| crystal | space group | case | theory | remark | surface energy [J m-2] | measured |
|---|---|---|---|---|---|---|
| L12 PtFe3 | Pm-3m | (111)-oriented surface, 8.5 Å thick | PET-OMat-S (machine-learned potential) | - | 1.96 | - |
| Ga2AlPAs2 | Imm2 | (100)-oriented surface, 8.0 Å thick | revPBE | doubtful: it includes the strain energy of another functional's geometry | 0.57 | - |
| Al2GeSiO7 | Cm | (010) surface, 7.8 Å film | rigid-ion Morse (force field) | - | 2.41 | - |
| HfZrC2 | R-3m | (11-20) surface, 9.8 Å film | PET-OMat-S (machine-learned potential) | - | 3.15 | - |
| TiPdSi2 | P21/m | (010) surface, 7.0 Å film | PW91 | doubtful: it includes the strain energy of another functional's geometry | 1.38 | - |
| ZnTe | F-43m | (110) surface, 8.7 Å film | PBE | - | 0.24 | surface energy 0.56 J/m² ((110) face, fracture energy, fracture experiments) |
| Ga2Ca | P6_3/mmc | (10-10)-oriented surface, 7.7 Å thick | PBEsol | - | 1.46 | - |
| AgYTe2 | P-42_1m | (100)-oriented surface, 10.4 Å thick | r2SCAN | doubtful: it includes the strain energy of another functional's geometry | 0.45 | - |